TASK predicts that K2ZnSnBi2 [P3m1] (remark: doubtful: the gap is so narrow that the bands may be crossed or inverted) has a calculated smallest direct gap of 0.064 eV.